First-principles data

* 4H-SiC, pair made of a beryllium substitutional on silicon and a boron substitutional on carbon (Be_Si–B_C), 4H polytype, charge 0, spin 1/2, on the hexagonal site of Si and the quasi-cubic site of C, about Cs symmetry, nucleus: C with 1 Be at 1.82 Å and 3 Si at 1.86 to 1.88 Å, 3.19 Å from the atom with the most spin, mean of 2 alike: DFT-HSE06 (remark: this charge is never the stable one; probably depends on the cell's size) ¹³C Fermi contact term a 10.4 MHz, dipolar part of the ¹³C hyperfine interaction, (A∥ − A_iso)/2 8.53 MHz, spin density integrated over the atom's Voronoi cell 0.080 electrons, s-orbital spin population in the atom's PAW sphere 0.003 electrons, site-projected net spin of p character (PAW sphere) 0.048 electrons